compound & system & functional & remark & result \\
\hline
TiSi2 grown by thermal ALD on Si/Ti-terminated C54 TiSi2(131) (axes a < b < c) with a Ti(N(CH3)2)4 → Si3H8 cycle & doses: 10 Pa for 2 s then 100 Pa for 10 s, with 5 s purges & a mean-field microkinetic model on r2SCAN+rVV10//rev-vdW-DF2 (worse than guessing on published processes) & this model missed its lab check; the model has no sink for the precursor's carbon, so any that stays limits growth; saturation is unsure, as dense layers rebuild the surface; no growth of TiSi2, with solid SiC favoured; that may be false, as this functional puts deposition too far uphill & net Si GPC at 100 °C 0.00 atoms/nm²; net Ti GPC at 100 °C 0.00 atoms/nm² \\
thermal ALD of ZrSi2 on Si-terminated ZrSi2(021) (axes c < a < b) from ZrCp2Cl2, then SiHCl3, then H2 & doses: 10 Pa for 2 s then 100 Pa for 10 s then 100 Pa for 10 s, with 5 s purges & a mean-field microkinetic model on optB88-vdW//rev-vdW-DF2 (worse than guessing on published processes) & this model missed its lab check; the model has no sink for the precursor's carbon, so any that stays limits growth; some by-products' volatility is assumed; etching, with solid ZrC favoured; that may be false, as this functional puts deposition too far uphill; the amount may depend on the film's assumed reach & net Si GPC at 300 °C -7.4 atoms/nm²; net Zr GPC at 300 °C -3.7 atoms/nm² \\